Crystal & System & Functional & Remark & Result \\
\hline
amorphous InGaZnO4 & Ga atom (neighbours O at 1.89, 1.89, 1.92 and 2.01 Å; H at 1.75 Å; nearest metal Ga at 2.95 Å; 1.75 Å from the defect) at interstitial H (charge -1; as H on metal; nearest metals Ga at 1.8 Å, In at 2.0 Å, Zn at 2.3 Å, Ga at 2.9 Å and In at 3.2 Å) & HSE06 ΔSCF on r²SCAN geometries & not checked against measurements; a learned potential made the glass; usually not the lowest form at this charge; includes a lasting rearrangement of the glass; without the cell's charged background, about 0.2 eV higher per unit of positive charge & core-electron binding energy shift ΔCEBE of Ga 2p from the Ga mean in the defect-free film -0.16 eV \\
monoclinic gallium sesquioxide & Sb atom occupying a Ga lattice site, charge +2, on the Ga site with 6 O at 1.94 to 2.07 Å, atom: Ga with 6 O at 1.90 to 2.18 Å, 3.1 Å from the defect & r²SCAN ΔSCF & such values missed their lab check, which had only other elements & Ga 2p binding energy shift with respect to the corresponding site in the pristine bulk 0.93 eV; Ga 2p core-level binding energy shift relative to the average over Ga sites in the perfect crystal 0.89 eV; initial-state component of the gallium 2p XPS chemical shift, referenced to the same crystallographic site in the defect-free host 0.94 eV; final-state contribution to the Ga 2p core-level shift relative to the same site in the perfect crystal -0.01 eV \\